Simulation summary

crystal  space group  method  result
MgRhPdSn  F-43m  DFT (r2SCAN)  mean Bader basin volume (Mg) 5.3 Å³; mean Bader basin volume (Rh) 21.3 Å³; mean Bader basin volume (Pd) 20.1 Å³; mean Bader basin volume (Sn) 17.8 Å³
TaHPo₂  R3m, No. 160  r2SCAN+rVV10  mean Bader basin volume (Ta) 14.7 Å³; mean Bader basin volume (H) 5.6 Å³; mean Bader basin volume (Po) 34.0 Å³
FeRuAlSi  F-43m, No. 216  DFT (r2SCAN)  mean Bader basin volume (Fe) 12.8 Å³; mean Bader basin volume (Ru) 19.1 Å³; mean Bader basin volume (Al) 4.3 Å³; mean Bader basin volume (Si) 11.0 Å³
SrCaBiI  R-3m, No. 166  r2SCAN+rVV10  mean Bader basin volume (Sr) 22.1 Å³; mean Bader basin volume (Ca) 17.1 Å³; mean Bader basin volume (Bi) 64.1 Å³; mean Bader basin volume (I) 56.3 Å³
Mg2Pd3Zn3  Pmmm  DFT (r2SCAN)  mean Bader basin volume (Mg) 5.3 Å³; mean Bader basin volume (Pd) 21.1 Å³; mean Bader basin volume (Zn) 15.0 Å³
Ca₈In  I4/mmm, No. 139  DFT (r2SCAN)  mean Bader basin volume (Ca) 34.0 Å³; mean Bader basin volume (In) 71.3 Å³
beta-potassium ditelluride  -  r2SCAN+rVV10  mean Bader basin volume (K) 23.7 Å³; mean Bader basin volume (Te) 56.1 Å³
Sc6C2Bi3  I4/mmm  DFT (r2SCAN)  mean Bader basin volume (Sc) 11.9 Å³; mean Bader basin volume (C) 19.2 Å³; mean Bader basin volume (Bi) 43.3 Å³
Sc5Rh6Sn  Cmmm  DFT (r2SCAN)  mean Bader basin volume (Sc) 10.0 Å³; mean Bader basin volume (Rh) 21.7 Å³; mean Bader basin volume (Sn) 17.6 Å³
SrNi₂Sn  Pmma, No. 51  DFT (r2SCAN)  mean Bader basin volume (Sr) 19.2 Å³; mean Bader basin volume (Ni) 15.2 Å³; mean Bader basin volume (Sn) 31.6 Å³
LiSr3FeO6  R-3c  r2SCAN+U  mean Bader basin volume (Li) 3.3 Å³; mean Bader basin volume (Sr) 15.9 Å³; mean Bader basin volume (Fe) 6.3 Å³; mean Bader basin volume (O) 14.1 Å³
maricite sodium nickel phosphate  -  r2SCAN+U  mean Bader basin volume (Na) 7.5 Å³; mean Bader basin volume (Ni) 9.5 Å³; mean Bader basin volume (P) 2.7 Å³; mean Bader basin volume (O) 13.4 Å³
K₂HgSnTe₂Se₂  Fmm2, No. 42  r2SCAN+rVV10  mean Bader basin volume (K) 21.3 Å³; mean Bader basin volume (Hg) 26.4 Å³; mean Bader basin volume (Sn) 22.0 Å³; mean Bader basin volume (Te) 42.0 Å³; mean Bader basin volume (Se) 37.3 Å³
SrGaSnH  P3m1, No. 156  DFT (r2SCAN)  mean Bader basin volume (Sr) 20.3 Å³; mean Bader basin volume (Ga) 21.1 Å³; mean Bader basin volume (Sn) 37.3 Å³; mean Bader basin volume (H) 9.7 Å³
LaPtGe  Imm2, No. 44  DFT (r2SCAN)  mean Bader basin volume (La) 20.8 Å³; mean Bader basin volume (Pt) 25.1 Å³; mean Bader basin volume (Ge) 19.4 Å³
BaAg₂Au₃  Cmcm, No. 63  DFT (r2SCAN)  mean Bader basin volume (Ba) 28.1 Å³; mean Bader basin volume (Ag) 19.8 Å³; mean Bader basin volume (Au) 24.9 Å³
K₂PdICl₃  Amm2, No. 38  r2SCAN+rVV10  mean Bader basin volume (K) 20.9 Å³; mean Bader basin volume (Pd) 22.4 Å³; mean Bader basin volume (I) 47.1 Å³; mean Bader basin volume (Cl) 31.3 Å³
Ti₅Sn₃P  P6₃/mcm, No. 193  DFT (r2SCAN)  mean Bader basin volume (Ti) 11.8 Å³; mean Bader basin volume (Sn) 27.2 Å³; mean Bader basin volume (P) 19.2 Å³
Ba₂RhAs  Amm2, No. 38  r2SCAN+rVV10  mean Bader basin volume (Ba) 29.3 Å³; mean Bader basin volume (Rh) 29.9 Å³; mean Bader basin volume (As) 30.8 Å³
YZrRuIr  F-43m  DFT (r2SCAN)  mean Bader basin volume (Y) 13.0 Å³; mean Bader basin volume (Zr) 13.5 Å³; mean Bader basin volume (Ru) 22.0 Å³; mean Bader basin volume (Ir) 25.6 Å³
MnAsO₂  P-1, No. 2  r2SCAN+U  mean Bader basin volume (Mn) 8.1 Å³; mean Bader basin volume (As) 18.1 Å³; mean Bader basin volume (O) 11.9 Å³
ordered Rh₂As₀.₈P₀.₂  R-3m, No. 166  DFT (r2SCAN)  mean Bader basin volume (Rh) 16.1 Å³; mean Bader basin volume (As) 13.2 Å³; mean Bader basin volume (P) 11.9 Å³
Fe₈Ir  I4/mmm, No. 139  DFT (r2SCAN)  mean Bader basin volume (Fe) 11.5 Å³; mean Bader basin volume (Ir) 18.0 Å³
Pd₆PtAu₂  C2/m, No. 12  DFT (r2SCAN)  mean Bader basin volume (Pd) 14.8 Å³; mean Bader basin volume (Pt) 17.0 Å³; mean Bader basin volume (Au) 17.1 Å³
Na₂CeNpN₄  P2/m, No. 10  DFT (r2SCAN)  mean Bader basin volume (Na) 9.1 Å³; mean Bader basin volume (Ce) 17.3 Å³; mean Bader basin volume (Np) 15.8 Å³; mean Bader basin volume (N) 17.1 Å³
ordered Mg₀.₅Zn₀.₅Zr₃  Pm-3, No. 200  DFT (r2SCAN)  mean Bader basin volume (Mg) 6.6 Å³; mean Bader basin volume (Zr) 23.7 Å³; mean Bader basin volume (Zn) 24.4 Å³
Sr₃Pt₄Sb₄  Immm, No. 71  r2SCAN+rVV10  mean Bader basin volume (Sr) 19.2 Å³; mean Bader basin volume (Pt) 27.5 Å³; mean Bader basin volume (Sb) 27.0 Å³
Mg2Ag9Ga  P4/mmm  DFT (r2SCAN)  mean Bader basin volume (Mg) 6.2 Å³; mean Bader basin volume (Ag) 19.9 Å³; mean Bader basin volume (Ga) 15.8 Å³
Sr2Ti2SbAsOF2  I4mm  DFT (r2SCAN)  mean Bader basin volume (Sr) 17.5 Å³; mean Bader basin volume (Ti) 10.4 Å³; mean Bader basin volume (Sb) 39.9 Å³; mean Bader basin volume (As) 31.8 Å³; mean Bader basin volume (O) 12.6 Å³; mean Bader basin volume (F) 14.2 Å³
Cs2NbI5Br  I4mm  r2SCAN+rVV10  mean Bader basin volume (Cs) 39.1 Å³; mean Bader basin volume (Nb) 14.8 Å³; mean Bader basin volume (I) 47.5 Å³; mean Bader basin volume (Br) 39.3 Å³
Cs2TiBr6  Fm-3m  r2SCAN+rVV10  mean Bader basin volume (Cs) 36.1 Å³; mean Bader basin volume (Ti) 9.1 Å³; mean Bader basin volume (Br) 36.2 Å³
Cs₂KCd₂Br₇  I4/mmm, No. 139  r2SCAN+rVV10  mean Bader basin volume (Cs) 39.6 Å³; mean Bader basin volume (K) 24.9 Å³; mean Bader basin volume (Cd) 16.5 Å³; mean Bader basin volume (Br) 39.2 Å³